First-principles data

r2SCAN meta-GGA gives Bi2MgHfO6 [R3] a modulus of rigidity (G) of 38 GPa and an elastic modulus (E) of 99 GPa.
r2SCAN meta-GGA gives Ba4Ir6O19 [I23] a site magnetic moment (max.) of 0.43 μ_B, a μ0M of 0.00 T, an unsigned degree of spin polarisation at EF of 0.00 % and an energy of the lowest non-ferromagnetic order relative to the ferromagnetic state of -8 meV per magnetic atom.